First-principles data

LAK ΔSCF on r²SCAN geometries run on am-InGaZnO₄, Zn atom (neighbours O at 1.90, 1.94 and 2.14 Å; H at 1.62 Å; nearest metal Ga at 3.05 Å; 1.62 Å from the defect) at interstitial H (charge -1; as H on metal; nearest metals Zn at 1.6 Å, In at 1.9 Å, Zn at 2.5 Å, Ga at 3.5 Å and Ga at 3.5 Å) (remark: not checked against measurements; a learned potential made the glass; usually not the lowest form at this charge; without the cell's charged background, about 0.2 eV higher per unit of positive charge) finished: core-level Zn 2p binding-energy shift (relative to its element's mean in the defect-free film) = -0.05 eV
LDA run on a parallel bilayer of boron phosphide sliding from Ab Bc to Ab Ca stacking, sites lettered from the bottom, anions in capitals (remark: not checked against measurements) finished: 2D elastic constant C11 of one layer = 151.4 N/m, 2D elastic constant C12 of one layer = 43.9 N/m
PBEsol on HSE06 geometries run on wurtzite AlN (P63mc), Ca on Al's site next to Ga on Al's site, charge 0, spin 1/2, about C1 symmetry, nucleus: Ca with 5 N at 2.18 to 2.92 Å, part of the defect, 2.22 Å from the atom with the most spin (remark: the isotropic part lacks core polarization) finished: isotropic ⁴³Ca hyperfine coupling a = 6.59 MHz, axial ⁴³Ca hyperfine coupling b (A∥ = a + 2b) = -8.16 MHz
rev-vdW-DF2 on r²SCAN+rVV10 geometries run on amorphous TiSi2O6, reaction Si-O + NH3 → Si-NH2 + H-O of one molecule with one Si-O bond, at one 1.63 Å bond picked as typical, with the attacked Si bonded to 4 O, and the leaving O to 2 Si at an angle of 126° to the bond (remark: the same calculation in r2SCAN+rVV10 missed its lab check on reaction energies; a learned potential made the glass; other bonds change too; the search is unsure in glasses with a metal; counted from a lower form of the glass) finished: reaction energy (from the free gas and the empty glass, negative if favourable) = 0.66 eV
HISS run on Si on Hf's site near the interface of amorphous HfO2 on amorphous In3GaZn2O8, 0.2 Å into the amorphous In3GaZn2O8 from interface 1, at a site bonded to 6 O (remark: one site in one model; shallow levels aren't counted; includes a wider rearrangement of the stack) finished: stable charge with the Fermi level at the VBM of amorphous In3GaZn2O8 = 2 e, stable charge with the Fermi level at the CBM of amorphous In3GaZn2O8 = 0.00 e
optB88-vdW//rev-vdW-DF2 run on the reaction SiHCl3* → SiHCl2* + Cl* on Ni-terminated δ-Ni2Si(100) (axes b < a < c) precovered with 2.9 CH2CHCH2 per nm², 1.05 nm² cell (remark: not checked against measurements; the layer rearranges into a higher form than its reference, and a lower one may exist; a pose with a barely broken bond is lower; an adsorbed state may be short-lived) finished: reaction energy (each species adsorbed separately) = -0.62 eV
r²SCAN run on amorphous phase of In-Ga-Zn-O with 1:4:1 cation stoichiometry, O atom (bonded to 1 In, 1 Ga and 1 Zn at 1.79 to 2.26 Å), undefected host, quenched structure no. 5 (remark: such values missed their lab check; a learned potential made the glass) finished: quadrupole coupling C_Q of ¹⁷O = 5.49 MHz, field-gradient asymmetry η = 0.46
RPBE//rev-vdW-DF2 run on Zr(N(CH3)2)4 adsorbed on Al-terminated D023-ZrAl3(110) (remark: the same calculation in rev-vdW-DF2 missed its lab check) finished: adsorption energy (negative if bound) = -0.17 eV, formation energy (against Zr(s), CH4(g), NH3(g) and H2(g)) = 7.45 eV